First-principles data

free-standing HfO$_2$ slab (parent phase: monoclinic P21/c, orientation: ($\bar{1}$01), cation layers: 8), H$_2$O uptake: 3 per 35 Å² per face by r2SCAN+rVV10 (remark: not checked against measurements; sensitive to the arrangement of H) -> effective coordination number in cation layer 1 (counted from the face with the higher vacuum level) 6.8, effective coordination number in cation layer 2 (counted from the face with the higher vacuum level) 6.7, effective coordination number in cation layer 3 (counted from the face with the higher vacuum level) 6.8, effective coordination number in cation layer 4 (counted from the face with the higher vacuum level) 6.7, effective coordination number in cation layer 5 (counted from the face with the higher vacuum level) 6.7, effective coordination number in cation layer 6 (counted from the face with the higher vacuum level) 6.7
freestanding Hf$_{0.5}$Zr$_{0.5}$O$_2$ membrane with (001) faces and 6 cation layers, derived from the polar oIII polymorph (Pca2_1), polar axis: c, ordering: alternate Hf and Zr planes, adsorbates: none, face labels: by as-cut polarization by r2SCAN+rVV10 (remark: not checked against measurements; the film left that phase as it relaxed, and what it became depends on the search) -> effective coordination number in cation layer 1 (counted from the polarization's positive face) 4.8, effective coordination number in cation layer 2 (counted from the polarization's positive face) 5.9, effective coordination number in cation layer 3 (counted from the polarization's positive face) 6.3, effective coordination number in cation layer 4 (counted from the polarization's positive face) 6.4, effective coordination number in cation layer 5 (counted from the polarization's positive face) 6.2, effective coordination number in cation layer 6 (counted from the polarization's positive face) 4.8